Calculated properties

Crystal & System & Theory & Remark & E_b (>0 bound) vs. interstitial F at 5.4 Å in a-SiO2, E_F at Si mid-gap [eV] & Fluorine binding energy relative to the interstitial 5.4 Å inside amorphous SiO2, with the Fermi level at the silicon conduction band minimum (positive if bound) [eV] \\
\hline
a Si dangling bond (backed by three O) with added F near the interface of SiO2 on Si(001) (model 2) & 2.6 Å into the amorphous SiO2 from interface 1 & HSE06 hybrid DFT & one site in one model; the site was built around H, so may be tight; a lower structure may be missing; not checked against measurements & 3.91 & 3.35 \\